r2SCAN+rVV10 shifted to the HSE06 gap run on Sn2CdO2IBr (space group #8) finished: refractive index at 589 nm normal to the ab plane = 2.35, n_b(589 nm) = 2.50, refractive index along the a axis at 589 nm = 2.70